DFT results

formula & symmetry & case & theory & remark & harmonic wavenumber (64-site cell, one k-point) [cm-1] \\
\hline
zinc-blende InP & F-43m & Be-H pair (Be_{In}–H_{i}), charge 0, C3v symmetry, local vibrational mode: the 2nd highest of 7 found about its light atoms, 2-fold degenerate & HSE06 at r²SCAN's lattice & further local modes may be missing & 565 \\